(100)-oriented cubic lead titanate surface (Pm$\bar{3}$m, No. 221) | r2SCAN meta-GGA | surface energy per unit area 0.76 J m⁻²
(102)-oriented AgZn$_2$AlSe$_4$ surface (I$\bar{4}$2m, No. 121) | r²SCAN+rVV10 | surface energy per unit area 0.55 J m⁻²
(021)-oriented Ba$_2$CdAs$_2$ surface (Cmc2$_1$, No. 36) | r2SCAN meta-GGA (remark: may be polar) | surface energy per unit area 0.68 J m⁻²
(001)-oriented ordered SnTe$_{0.25}$Se$_{0.75}$ surface (Pm, No. 6) | r²SCAN+rVV10 | surface energy per unit area 0.26 J m⁻²
(112)-oriented Pd$_5$SnP surface (P4/mmm, No. 123) | r2SCAN meta-GGA | surface energy per unit area 1.19 J m⁻²
zinc-blende CdSe (F-43m), (110) surface | r2SCAN meta-GGA | surface energy per unit area 0.37 J m⁻²
(010)-oriented CdGa$_2$Cl$_8$ surface (Pc, No. 7) | r²SCAN+rVV10 | surface energy per unit area 0.11 J m⁻²
(0001)-oriented MgNi$_4$O$_8$ surface (R$\bar{3}$m, No. 166) | r²SCAN+U | surface energy per unit area 1.10 J m⁻²
(221)-oriented Gd$_3$AlO surface (Pm$\bar{3}$m, No. 221) | r²SCAN+rVV10 | surface energy per unit area 1.41 J m⁻²
(0001)-oriented KPtSb$_2$ surface (R3m, No. 160) | r²SCAN+rVV10 | surface energy per unit area 0.51 J m⁻²
(01$\bar{1}$)-oriented Y$_{15}$Ag$_{16}$RhSe$_{32}$ surface (P1, No. 1) | r2SCAN meta-GGA (remark: perhaps lowered by a distortion) | surface energy per unit area 0.58 J m⁻²
(001)-oriented Nd$_2$SiS surface (I4$_1$/amd, No. 141) | r²SCAN+rVV10 | surface energy per unit area 0.88 J m⁻²
(11$\bar{2}$1)-oriented BaAg$_3$Cd$_2$ surface (P6/mmm, No. 191) | r2SCAN meta-GGA | surface energy per unit area 0.66 J m⁻²
(101)-oriented chalcopyrite BeSnAs$_2$ surface | r²SCAN+rVV10 | surface energy per unit area 0.98 J m⁻²
AgBiCl4 (P2/c), (100) surface | r2SCAN meta-GGA | surface energy per unit area 0.10 J m⁻²
(120)-oriented ZrPdAs surface (Pmmn, No. 59) | r2SCAN meta-GGA | surface energy per unit area 1.42 J m⁻²
(20$\bar{1}$)-oriented MnAlCl$_6$ surface (C2, No. 5) | r²SCAN+rVV10 | surface energy per unit area 0.25 J m⁻²
V2WOs (Fm-3m), (331) surface | r2SCAN meta-GGA | surface energy per unit area 3.57 J m⁻²
(11$\bar{2}$0)-oriented LaAuO$_2$ surface (P6$_3$/mmc, No. 194) | r2SCAN meta-GGA | surface energy per unit area 0.79 J m⁻²
(105)-oriented Sc$_5$As$_4$Te surface (Immm, No. 71) | r2SCAN meta-GGA | surface energy per unit area 0.66 J m⁻²
(110)-oriented Mg$_2$Pd$_5$Te surface (Pbam, No. 55) | r2SCAN meta-GGA | surface energy per unit area 0.97 J m⁻²
(10$\bar{1}$0)-oriented rhombohedral aluminum carbide surface | r2SCAN meta-GGA (remark: may be polar) | surface energy per unit area 2.01 J m⁻²
(0001)-oriented Ca$_2$Mg$_2$Ga$_{15}$ surface (R$\bar{3}$m, No. 166), alternative termination | r2SCAN meta-GGA | surface energy per unit area 0.55 J m⁻²
(100)-oriented zinc-blende Sn$_{0.5}$Ge$_{0.5}$ surface | r2SCAN meta-GGA | surface energy per unit area 0.84 J m⁻²
ZrTi2Ge (Cmcm), (010) surface | r²SCAN+rVV10 | surface energy per unit area 1.98 J m⁻²
Gd4Ni3C5 (C2/m), (001) surface | r2SCAN meta-GGA | surface energy per unit area 1.37 J m⁻²
ThCu2Ge2 (I4/mmm), (103) surface | GGA-PBEsol | surface energy per unit area 1.04 J m⁻²
(311)-oriented Nb$_4$Ni$_2$C surface (Fd$\bar{3}$m, No. 227), spin-paired calculation | r2SCAN meta-GGA | surface energy per unit area 2.88 J m⁻²
(130)-oriented Ba$_8$In$_8$O$_{19}$ surface (Cm, No. 8) | r2SCAN meta-GGA (remark: may be polar) | surface energy per unit area 1.02 J m⁻²
IrB (P-6m2), (11-20) surface | r2SCAN meta-GGA | surface energy per unit area 2.28 J m⁻²
MgGa2SnAs4 (I-42m), (103) surface | r2SCAN meta-GGA | surface energy per unit area 0.70 J m⁻²
(10$\bar{1}$)-oriented OsIn$_{32}$As$_7$P$_{24}$ surface (P2, No. 3) | r²SCAN+rVV10 | surface energy per unit area 0.79 J m⁻²